First-principles data

Task: estimate the PBEsol on HSE06 geometries result for a B vacancy paired with a N vacancy in cubic boron nitride (BN) (F-43m) (charge state +2, S = 1, approximately C_3v symmetry) (remark: such values missed their lab check; not corrected for spin contamination).
Answer: axial ZFS D<sub>SS</sub> from the spin-spin interaction alone 3346 MHz and absolute value of the rhombic ZFS parameter E (spin-spin part) 0.00 MHz

Task: estimate the r2SCAN on HSE06 geometries result for Si-site P paired with a Si vacancy in 4H-silicon carbide (P6<sub>3</sub>mc) (4H, charge state -1, S = 1, Si(h) and Si(k) sites, approx. Cs symmetry) (remark: such values missed their lab check; not corrected for spin contamination).
Answer: axial ZFS D<sub>SS</sub> from the spin-spin interaction alone 2018 MHz and absolute value of the rhombic ZFS parameter E (spin-spin part) 387 MHz

Task: estimate the DD-PBE0 on HSE06 geometries result for O-site N paired with a Zn vacancy in wurtzite zinc oxide (P6<sub>3</sub>mc) (q = +1, S = 1, approximate C1 symmetry) (remark: such values missed their lab check; not corrected for spin contamination).
Answer: axial ZFS D<sub>SS</sub> from the spin-spin interaction alone 34667 MHz and absolute value of the rhombic ZFS parameter E (spin-spin part) 211 MHz

Task: estimate the DD-PBE0 on HSE06 geometries result for Al-site Zn in α-alumina (R-3c) (q = +1, S = 1, approximate C3 symmetry) (remark: such values missed their lab check; not corrected for spin contamination).
Answer: axial ZFS D<sub>SS</sub> from the spin-spin interaction alone -300 MHz and absolute value of the rhombic ZFS parameter E (spin-spin part) 0.00 MHz

Q: What does DD-PBE0 on HSE06 geometries give for a substitutional Zn atom paired with a lattice vacancy in diamond cubic silicon (Fd-3m) (charge state -2, S = 1, approximately C_3v symmetry) (remark: such values missed their lab check; not corrected for spin contamination)?
A: The axial ZFS D<sub>SS</sub> from the spin-spin interaction alone is 561 MHz and the absolute value of the rhombic ZFS parameter E (spin-spin part) is 0.00 MHz.

Q: What does PBEsol on HSE06 geometries give for Si-site Ge paired with O-site N in quartz (silica) (P3<sub>2</sub>21) (q = +1, S = 1, approximate C1 symmetry) (remark: such values missed their lab check; not corrected for spin contamination)?
A: The axial ZFS D<sub>SS</sub> from the spin-spin interaction alone is 39971 MHz and the absolute value of the rhombic ZFS parameter E (spin-spin part) is 239 MHz.